crystal; space group; system; method; result
Rh₂YCeP₂; Pc; -; PET-OMat-S (machine-learned potential); heat of formation -1.27 eV per atom
PtRuO₄; P2₁/c; (0 1 0) slab, t_film = 9.0 Å; DFT-PBEsol; work function Φ 6.24 eV
LaYRhCu; F-43m; (110) surface, 7.4 Å film; r²SCAN+SOC; work function Φ 3.03 eV
ZnRbI₃; C2/m; (0 0 1) slab, t_film = 5.8 Å; DFT-HSE06; calculated smallest valence-to-conduction band gap at the same k-point 4.764 eV
CuPt₆Cr; Fm3̄m; -; DFT-PBEsol; "mean density of states in a window of roughly ±0.4 eV centred on E_F 1.088 states/eV per atom; spin polarization near the Fermi level 19.89 %; largest on-site spin moment 2.302 μ_B"
Ta2NbCN2; Cm; Hf substituting for Ta (site 2 of 4), 1 in 12; r²SCAN+SOC; mean density of states in a window of roughly ±0.4 eV centred on E_F 0.413 states/eV per atom
Sc3Cu4Sn2; P31m; Pt substituting for Cu (9-fold site), 1 in 12; WC; mean density of states in a window of roughly ±0.4 eV centred on E_F 0.603 states/eV per atom
HfYGe; P4/nmm; point defect Zr_Hf, site fraction 1/8; DFT-r2SCAN; substitutional energy -0.19 eV